Within PBE+D3(BJ), Hf3ZrS8 (C2/m) is found to have a shortest distance from Hf to its first shell of neighbours of 2.532 Å and a longest distance from Hf to its first shell of neighbours of 2.538 Å.